DFT results

Crystal	Space group	Case	Method	Remark	Result	lab value
nickel boride Ni₄B₃	C222₁, No. 20	(111) surface plane, ISPIN = 1	r2SCAN meta-GGA	-	surface energy 2.35 J/m²	-
ordered MoGe₀.₅Si₁.₅	P4mm, No. 99	hydrogen interstitial (Hᵢ)	r2SCAN meta-GGA	-	change of the cell's net moment with one H atom added 0.00 μB	-
MgCd2ZnGe4N8	P1	-	HSE06+D3	-	magnetic moment 0.00 μB per atom	-
LiPd₄GeSi	P4/mmm, No. 123	-	r2SCAN+rVV10	-	magnetic moment 0.00 μB per atom	-
InGaO2	R-3m	-	r2SCAN meta-GGA	-	volume 12.7 Å³ per atom	-
CoSc2O4	Fd-3m	-	r2SCAN+U	-	formation energy -3.14 eV per atom	-
RaBiO2(BO3)	P-62c	-	r2SCAN meta-GGA	-	density 7.38 g/cm³; energy above competing phases 55 meV/atom; cohesive energy 5.01 eV/atom	-
barium vanadium carbide BaV₄C₄	P4̄2m, No. 111	-	r2SCAN meta-GGA	-	formation energy -0.33 eV per atom	-
rhombohedral LaAlO₃(112̄0) slab	-	-	r2SCAN meta-GGA	about 1.3 eV less on a face of like energy	semilocal electron affinity 2.26 eV; semilocal ionisation energy 6.78 eV	-
Sr₂CO₄	Pnma, No. 62	-	r2SCAN+rVV10	-	magnetic moment 0.00 μB per atom	-
platinum thallium silicide Pt₂TlSi	Pmmn, No. 59	(001) surface plane	DFT (PBEsol)	-	surface energy 0.61 J/m²	-
Nb2O5	C2/c	-	r2SCAN meta-GGA	-	density 4.51 g/cm³; energy above competing phases 6 meV/atom; cohesive energy 6.75 eV/atom	density 5.29 g/cm³ (B, X-ray); Nb2O5 (phase not stated): cohesive energy 6.85 eV per atom (atomization enthalpy at 298 K, from measured heats, thermochemical cycle)